Q: What does GGA-PBEsol give for Hf2VMoN2 (Amm2)?
A: The DOS within ~0.2 eV of E_F is 0.659 states/eV per atom.